PET-MAD-S 1.6 (machine-learned potential) gives ZrZn<sub>5</sub> [Cmmm] a lowest optical phonon at the zone centre (negative if imaginary) of 81.85 cm⁻¹.